r2SCAN gives an O vacancy near the nitrided SiO₂/4H-SiC interface (polar faces) (in amorphous SiO₂, 5.5 Å from interface 1 (nitrided SiO₂ on Si-face 4H-SiC(0001)), site bonded to 2 Si) (remark: one site in one model; shallow levels aren't counted) an equilibrium defect charge for any Fermi-level position in the band gap of 4H-SiC of 0.00 e.